With r2SCAN+rVV10, we obtain for a free-standing (11-20) film of 4 cation layers cut from α (corundum, R-3c) Ga2O3 (indexed on a 5.0 × 5.0 × 13.4 Å cell, bare) (remark: not checked against measurements) a polar displacement of the cations relative to the anions in the film's middle (in-plane magnitude) of 0.204 Å and a polar displacement of the cations relative to the anions in the film's middle (out-of-plane magnitude) of 0.000 Å. With r2SCAN, we obtain for a Zn atom (bonded to 4 O; 3.23 Å from the defect) at an O vacancy holding one H (charge -1; as H on metal; the missing O was bonded to 1 Ga and 3 Zn; nearest metals Zn at 1.6 Å, Zn at 2.2 Å, Zn at 2.2 Å, Ga at 2.3 Å and Zn at 3.3 Å) in non-crystalline Ga-Zn oxide of metal composition Ga:Zn = 1:5 (remark: not checked against measurements; a learned potential made the glass; it may ionize in a larger cell; metals trap two of the electrons, and in HSE06 such forms are almost never as stable as charge +1; without the cell's charged background, about 0.2 eV higher per unit of positive charge; with the core hole its sign may differ) an initial-state Zn 1s binding-energy shift (relative to its element's mean in the defect-free film) of -0.26 eV and an initial-state Zn 1s binding-energy shift (relative to the same atom without the defect) of -0.27 eV. Calculations on the transition state (TS) of MoI4 + SiH3N(CH3)2 → Mo(N(CH3)2)I3 + SiH3I, a gas-phase ligand exchange (triplet path) with ωB97X-D3(BJ) yield a Si-I distance (forming bond) of 2.51 Å and a Si-I Mayer bond order (forming bond) of 0.88. With r2SCAN+rVV10, we obtain for the etch step CH3Cl(g) → CH3 (near the surface, with no covalent bond to it) + Cl (on 3 Mo) (CH3Cl breaking its C-Cl bond) on monolayer MoS2, with one top S in 16 missing (1.40 nm² cell) (remark: not checked against measurements) an activation barrier (from the adsorbed state) of 0.79 eV, a transition-state energy (relative to the separated reactants) of 0.51 eV, a reverse barrier of 0.28 eV and an overall barrier (largest rise from any state to a later one) of 0.79 eV. Calculations on the gas-phase ion-pair formation e⁻ + Ni(OH)(iPr-amd) → Ni(iPr-amd)⁺ + OH⁻ + e⁻ (iPr-amd: N,N'-diisopropylacetamidinato) with ωB97M-V//ωB97X-D3(BJ) (remark: not checked against measurements) yield a thermochemical threshold energy at 0 K of 8.45 eV. With RPBE//r2SCAN+rVV10, we obtain for the etch reaction PdCl2(s) + 2 Hacac(g) → Pd(acac)2(g) + 2 HCl(g) of PdCl2 (bulk) in Pnnm (remark: only r2SCAN+rVV10 has a lab check's verdict) an overall reaction energy per atom removed of 0.63 eV. Calculations on an O atom (neighbours Ga at 1.83 Å (which has 4 O), Ga at 1.85 Å (4 O), Zn at 1.97 Å (4 O); 3.06 Å from the defect) at an O vacancy (charge +2; the missing O was bonded to 3 Ga; nearest metals Ga at 2.7 Å, Ga at 2.7 Å, Ga at 3.3 Å, Zn at 3.3 Å and Ga at 3.3 Å) in non-crystalline Ga-Zn oxide of metal composition Ga:Zn = 2:1 (1 eV broadening, energy scale calibrated to ZnO's measured peak) with LAK with a full core hole on r2SCAN geometries (remark: such values missed their lab check; a learned potential made the glass) yield an onset of the O K-edge absorption (where the cross-section reaches 0.25 Mb) of 532.62 eV, a centroid of the O K-edge absorption (over 528 to 548 eV) of 538.70 eV, a peak energy of the O K-edge absorption (1st of 3 peaks) of 534.2 eV, a peak energy of the O K-edge absorption (2nd of 3 peaks) of 542.4 eV and a peak energy of the O K-edge absorption (3rd of 3 peaks) of 545.2 eV. With HSE06, we obtain for substitutional oxygen on the selenium site in Ge4SeS3 in P-1 (an ordered alloy, with the pure elements as reservoirs) (remark: not checked against measurements) a formation energy with Fermi level in mid gap of -1.27 eV, a most stable charge with Fermi level in mid gap of 0.00 e and a formation energy with Fermi level at valence band top (charge 0) of -1.27 eV. Calculations on the breaking of the Si-N bond in a cluster model of SiBN, SiF3-NHBH2, on reaction with OH⁻ in the aqueous phase (3 further explicit waters, etchant at 1 mol/L, associative path) with r2SCAN-D4/SMD//B3LYP-D4 (remark: this method missed its lab check; the change with temperature is unreliable; ωB97M-V's Si-N barriers are far below those from measured etch rates) yield a log10 of the Eyring rate per bond in s⁻¹ (80 °C, 1 mol/L of etchant) of 0.3. Calculations on substitutional iridium on the zirconium site in m-zirconia (charge +2, spin 3/2, about C1 symmetry, nucleus: O with 1 Ir at 1.94 Å and 3 Zr at 2.29 to 2.67 Å, 1.94 Å from the atom with the most spin) with HSE06 yield a net p spin on the atom (in its PAW sphere) of 0.184 electrons. Calculations on a Si dangling bond (backed by two Si and one Ge, a model of the Pb1 centre) near the interface of SiO2 on Si0.75Ge0.25(001) strained to the silicon lattice (1.0 Å into the Si0.75Ge0.25 from interface 1, total charge -1, reaction: Si-H → H in one of that atom's back bonds) with r2SCAN (remark: one path at one site in one model; a carrier stays in the bands, so the reacting atoms have another charge; only H's modes are counted, with one too many at the saddle; the same calculation in HSE06 missed its lab check) yield a zero-point correction to the forward barrier (with hydrogen) of -0.018 eV, a zero-point correction to the forward barrier (with deuterium) of -0.013 eV, a zero-point correction to the reverse barrier (with hydrogen) of -0.008 eV, a zero-point correction to the reverse barrier (with deuterium) of -0.006 eV, a zero-point correction to the reaction energy (with hydrogen) of -0.010 eV and a zero-point correction to the reaction energy (with deuterium) of -0.007 eV. Calculations on substitutional hafnium on the silicon site paired with substitutional nitrogen on the oxygen site in quartz (silica) in P3_221 (charge +1, spin 1, about C1 symmetry, nucleus: O with 2 Si at 1.60 to 1.62 Å, 2.62 Å from the atom with the most spin) with HSE06 yield an isotropic ¹⁷O hyperfine coupling a of -9.37 MHz, an axial ¹⁷O hyperfine coupling b (A∥ = a + 2b) of -2.47 MHz, a quadrupole coupling eQVzz/h of ¹⁷O of -5.11 MHz, a field-gradient asymmetry η of 0.17, a net spin on the atom (in its Voronoi cell) of 0.032 electrons and a net s spin on the atom (in its PAW sphere) of 0.002 electrons. With LAK on r2SCAN geometries, we obtain for an O atom (neighbours Ga at 1.89 Å (which has 5 O), Ga at 1.90 Å (3 O), In at 2.16 Å (6 O), Zn at 2.32 Å (5 O); 3.0 Å from the defect) at an O vacancy with one H 2.3 Å away (charge 0; as H on metal; the missing O was bonded to 1 Ga and 2 Zn; the metals nearest to the vacant site are Ga at 1.7 Å, Zn at 1.8 Å, Zn at 2.2 Å, Zn at 2.6 Å and Ga at 3.2 Å) in amorphous In-Ga-Zn-O (In:Ga:Zn = 1:3:6) (remark: a learned potential made the glass; this form is never the stable one in HSE06) a net s spin on the atom (in its PAW sphere) of 0.004 electrons and a net p spin on the atom (in its PAW sphere) of 0.034 electrons. Calculations on a surface Hf atom (bonded to 6 O, and to O of the adsorbate; 1.5 Å below the adsorbate-free surface's top heavy atom) beside intact adsorbed HCHO on a-HfO2 (6.7 OH/nm²) (coverage 0.84 per nm²) with r2SCAN ΔSCF on r2SCAN+rVV10 geometries (remark: its lab check passed, but had no case like this; one small patch, and a learned potential made the glass; its calibration, in a metal, may not carry over; at best metastable, as a reacted form is lower; a bond of the surface opens; less sure for a transition metal in a compound) yield a core-level Hf 4f7/2 binding energy (from the vacuum level of the adsorbate-free surface, calibrated to one measured line) of 21.42 eV. With RPBE + transition-state theory with a kT/h prefactor, we obtain for an N dangling bond (backed by three Si) near the interface of Si3N4 on Si(111) (5.2 Å into the amorphous Si3N4 from interface 1, total charge 0, reaction: N-H → bare N + H on a nearby anion) (remark: one path at one site in one model; not checked against measurements) a log10 of the zero-point-corrected forward rate per second (at 125 °C) of 5.2, a log10 of the zero-point-corrected forward rate per second (at 400 °C) of 8.6, a log10 of the zero-point-corrected reverse rate per second (at 125 °C) of 9.4 and a log10 of the zero-point-corrected reverse rate per second (at 400 °C) of 11.1. Calculations on 4H-SiC(0001), with one H on each top Si atom, after replacing 3.1 H per nm² by Cl (0.98 nm² cell) with r2SCAN+rVV10 (remark: on the hexagonally stacked one of this polytype's two terraces) yield a number of broken back bonds in the cell of 0. With ωB97M-V/SMD//B3LYP-D4, we obtain for the Si(GeH3)3-GeH3 + OH⁻ + N(CH3)4⁺ reaction (aqueous, Si-Ge cleavage, SiGe cluster model) (3 further explicit waters, etchant at 1 mol/L, its parts already together, associative path) (remark: this method missed its lab check; no saddle was found, so a constrained structure stands in for it) an electronic energy of the second transition state relative to the separated reactants (Si-Ge breaks) of -21.5 kJ/mol. With r2SCAN, we obtain for tetragonal (P42/nmc) ZrO2 with Sc on 12.5% of the cation sites and compensating vacancies on 3.12% of the O sites (clamped to the polar phase's (001) plane at -2% biaxial strain, in its own lowest orientation, one quasi-random Zr28Sc4O62 cell) (remark: not checked against measurements) a theoretical band gap (counting any defect levels) of 4.49 eV. With PBE0-D3(BJ)/SMD//B3LYP-D4, we obtain for the zirconium silicate model compound SiF3-OZr(OH)3 undergoing neutral Si–O hydrolysis in aqueous medium (3 further explicit waters, in pure water, associative path) (remark: this method missed its lab check; includes the metal's uptake of water; the metal may hold too few waters; forms with a further bridge, which can be much lower, were left out) a Gibbs energy of the third intermediate relative to the separated reactants (adduct, 25 °C) of -9.7 kJ/mol, a Gibbs energy of the fourth intermediate relative to the separated reactants (adduct, 25 °C) of -3.2 kJ/mol, a Gibbs energy of the fifth transition state relative to the separated reactants (Si-O breaks, 25 °C) of 14.5 kJ/mol and a Gibbs energy of the product complex relative to the separated reactants (25 °C) of -28.0 kJ/mol. Calculations on the reaction Cu(P(CH3)3)(Cp)* → Cu(cyclo[CCHCHCHCH])(P(CH3)3)* + H* on Al-terminated θ-CuAl2(001) precovered with 2.7 CH3CH(CH2)CH3 per nm² (1.83 nm² cell) with rev-vdW-DF2 (remark: this method missed its lab check on clean surfaces' barriers; the barrier may be far too high, as the path may not begin at the reactant's lowest pose; the surface itself rearranges; the search may have missed a lower arrangement of the layer) yield an energy of the transition state relative to the gas-phase reactant of -0.88 eV and an energy of the transition state less that on the clean surface, both relative to the gas of -0.17 eV. With r2SCAN+rVV10, we obtain for a free-standing (0001) film of 4 cation layers cut from hexagonal (P-3m1) La2O3 (indexed on a 3.9 × 3.9 × 6.1 Å cell, 2×2 cell, with 3 HCl taken up on each face per 53 Å² cell) (remark: not checked against measurements; the film left that phase as it relaxed, and what it became depends on the search; the phase may yet survive in DFT; sensitive to the arrangement of H) a spacing between cation layers 1 and 2 (counted from the face with the higher vacuum level) of 3.240 Å, a spacing between cation layers 2 and 3 (counted from the face with the higher vacuum level) of 3.151 Å and a spacing between cation layers 3 and 4 (counted from the face with the higher vacuum level) of 3.227 Å. Calculations on a Zn atom (bonded to 4 O at 1.95 to 2.21 Å) in amorphous In-Ga-Zn oxide (In:Ga:Zn = 2:1:3) (defect-free, quenched sample 6) with r2SCAN with semicore states (remark: such values missed their lab check; a learned potential made the glass) yield a quadrupole coupling C_Q of ⁶⁷Zn of 30.9 MHz. With r2SCAN, we obtain for a freestanding 0.69 nm thick membrane with (100) surface orientation, made of Al2Sc in Fd-3m (7 atomic layers, both faces Al-terminated, 300 K, current along the less conductive in-plane <110> axis) (remark: not checked against measurements; the relaxation wasn't fully converged; magnetic here, unlike the bulk, perhaps spuriously; functionals differ widely on its moments) a ballistic conductance per width (Fermi level shifted by -0.2 eV) of 3.83 G₀/nm, a ballistic conductance per width (Fermi level shifted by -0.1 eV) of 4.27 G₀/nm, a ballistic conductance per width (Fermi level shifted by +0.1 eV) of 2.42 G₀/nm and a ballistic conductance per width (Fermi level shifted by +0.2 eV) of 2.42 G₀/nm. Calculations on substitutional beryllium on the gallium site paired with substitutional calcium on the gallium site in gallium nitride (GaN) (net spin 1 μB at charge +1 and 0 μB at charge 0) with DD-r2SCAN yield a mass-weighted displacement ΔQ between the charge states (+1/0) of 1.99 amu^½ Å and a largest displacement of an atom between the charge states (+1/0) of 0.17 Å.